Simulation summary

Lu3As2Se (space group I4/mmm), spin-orbit: if heavy by the bands' velocities (r²SCAN, with PBEsol's spin-orbit correction) => plasma frequency (r2SCAN, with any SOC correction) 4.50 eV
tungsten disilicide (space group C222) by Boltzmann transport at a constant relaxation time (r²SCAN's bands fitted to HSE06's, with spin-orbit coupling) => maximum n-type power factor at 600 K (τ = 10 fs) 16.6 μW/(cm K²), maximum n-type power factor along the best axis at 600 K (τ = 10 fs) 30.6 μW/(cm K²), maximum p-type power factor at 600 K (τ = 10 fs) 10.3 μW/(cm K²), peak thermoelectric power factor (PF) for holes along the most favourable axis at 600 K with a constant relaxation time of 10 fs 29.4 μW/(cm K²), undoped Seebeck coefficient at 600 K -64 uV/K, conductivity effective mass at an electron concentration of 10²⁰ cm⁻³ and 600 K 0.29 m0
SrPtSb2 (space group Cmcm) by r²SCAN+rVV10 => enthalpy of formation -0.84 eV atom⁻¹
Cs3CuO3 (space group P-1) by r²SCAN+U => decomposition energy (negative if stable) 37 meV atom⁻¹
CaPd3P (space group Aea2) by DFT (r2SCAN) => cell volume per atom 17.8 Å3/atom
Y2W3O12 (space group P21/c) by hybrid DFT (HSE06) => theoretical E_gap 5.22 eV
MnVO3 (space group Cc) by r²SCAN+U => calculated density 4.92 g/cm3, decomposition energy (negative if stable) 63 meV atom⁻¹
Li2TiMoO6 (space group R3) by r²SCANh => static dielectric constant 30.2
Ta3Te2 (space group I4/mmm) by r²SCAN+rVV10 => cell volume per atom 22.3 Å3/atom
NbSbO5 (space group Cmcm) by hybrid DFT (HSE06) => highest principal lattice thermal conductivity at room temperature from the Peierls–Boltzmann equation with the HSE06 hybrid functional 33.05 W/(m K)
MgHg3S4 (space group I-42m) by r²SCAN+rVV10 => cell volume per atom 24.8 Å3/atom
LiPd3H4 (space group Pbam) by DFT (r2SCAN) => ω_log (r2SCAN) 18.5 meV, intrinsic London penetration depth calculated with r²SCAN 60 nm, ξ0 (clean limit, r2SCAN) 49 nm, spread of SC gap Δ(k) over the FS, r2SCAN 59 %, electron–phonon coupling constant times mean square phonon energy in r2SCAN 2727 meV²
LiW2O6 (space group P42/mnm) by DFT (r2SCAN) => largest local moment 0.07 μ_B, magnetization 0.03 T, absolute DOS spin polarization at EF 23 %
Cu3Si (space group P63/mmc) by DFT (r2SCAN) => calculated density 7.80 g/cm3, decomposition energy (negative if stable) 24 meV atom⁻¹, atomization energy per atom 4.14 eV atom⁻¹, DOS(EF) 0.25 per eV per atom
Si3As4 (space group C2/m) by hybrid DFT (HSE06) => theoretical E_gap 1.33 eV
RbK3Hg4Sb4Te10Se2 (space group Pm) by DFT (r2SCAN) => bulk modulus K 12 GPa